First-principles data

Mg substituting for Ag (MgAg) in tetragonal AgCu2SbSe4 (I-42m, #121) (1 out of 4) was studied in r²SCAN, where its density of states within about 0.4 eV of the Fermi energy equals 0.273 states/eV per atom.
A neutral vacant Rb site (VRb) (4-fold site) in tetragonal Rb3NiO2 (P4_12_12, #92) (24-atom simulation cell) was studied in r2SCAN+rVV10, where its calculated largest eigenvalue gap in the neighborhood of the Fermi level equals 0.555 eV and its calculated gap between the highest occupied and lowest unoccupied levels equals 0.000 eV.
Within r²SCAN, N substituting for O (NO) (site 6 of 8) in monoclinic MgCd2ZnO4 (Cm, #8) (N doping level: 6.25%) is found to have a total spin magnetic moment of the cell of 1 μB and a largest on-site spin moment of 0.646 μB.
Within r²SCAN, monoclinic Mg3CdHg4Se8 (C2, #5) (remark: doubtful: it includes the strain energy of another functional's geometry) is found to have a formation enthalpy of -0.71 eV atom⁻¹.
the tetragonal MgCo5Ga4(101) surface (P4/mmm, #123) (11.2 Å slab) was studied in GAM (remark: doubtful: it includes the strain energy of another functional's geometry), where its surface energy γ equals 2.32 J m⁻².
tetragonal Ru2NiGeSi2 (P4/mmm, #123) was studied in GGA-PBEsol, where its lowest optical phonon frequency at Γ (imaginary shown as negative) equals 102.6 cm-1.
The (11-20) surface of HfZrCTe (P-3m1) (8.7 Å film) was studied in HSE, where its work function Φ equals 3.99 eV.
The (010) surface of Cu3O2F2 (P21/c) (6.0 Å film) was studied in GGA-PBEsol (remark: doubtful), where its surface energy γ equals 0.68 J m⁻².
A neutral vacant In site (VIn) (site 2 of 2) in rhombohedral CsYIn2Br6 (R3, #146) (30-atom simulation cell) was studied in r²SCAN, where its average outward breathing displacement of the defect's nearest neighbours equals 0.186 Å and its largest atomic shift in the host crystal equals 2.409 Å.
Within LAK, Re substituting for Si (ReSi) in tetragonal SiS2 (1 out of 8) (remark: doubtful) is found to have a calculated largest eigenvalue gap in the neighborhood of the Fermi level of 1.161 eV.
A neutral Zn antisite on the Ga site (ZnGa) in cubic RuPdZnGa (F-43m, #216) (32-atom simulation cell) was studied in r2SCAN+rVV10, where its density of states within about 0.4 eV of the Fermi energy equals 0.373 states/eV per atom.
W substituting for Hf (WHf) in monoclinic HfTiMoSi6 (P2, #3) (1 out of 4) was studied in HSEsol, where its density of states within about 0.4 eV of the Fermi energy equals 0.219 states/eV per atom.